Computed values

## amorphous SiO2 with 4.1 OH per nm², etch step (*O)2Si(OH)2 + H2O(g) + H2O(g) → (*O)Si(OH)3 + *OH + H2O(g) (H2O breaking the Si-O back bond, with a second H2O as the proton's relay), at a site where one Si atom starts bonded to O at 1.60, O at 1.63, O at 1.64, O at 1.64 Å, 1.45 nm² cell
ωB97M-V//r2SCAN+rVV10 results
remark: r2SCAN+rVV10 missed its lab check on barriers; a higher saddle may lie on the way; one patch of a glass that a learned potential made; one site of one small amorphous model; the surface is metastable, as it has a lower form
energy barrier from the adsorbed state: 1.23 eV
transition state energy with respect to the separated reactants: -0.01 eV

## Si(100)-(2×1):H, one H per surface dimer atom, reaction Si-H* + Ru(EtCp)(dmpd) → Si-Ru(EtCp)* + Hdmpd (ligand exchange on a hydrogen-ended surface; dmpd = 2,4-dimethylpentadienyl), 1.18 nm² supercell
r2SCAN+rVV10 results
remark: not checked against measurements
energy barrier measured from the adsorbed state: 1.36 eV
E$_{TS}$ relative to separated reactants: 0.79 eV
backward barrier from the adsorbed products: 1.40 eV
ΔE‡_overall, largest rise from any state to a subsequent one, desorption step included: 1.54 eV